Calculated properties

Task: estimate the r²SCAN result for lithium lutetium bismuth telluride (Li2LuBiTe4) [P2/m].
Answer: mean distance from Li to its 6 nearest neighbours 3.062 Å